Task: estimate the HSE06@PBE result for cubic thallium hexachlorostannate (Fm-3m, #225) (biaxial ε_∥ = -0.75%, (001) plane).
Answer: calculated band gap 3.37 eV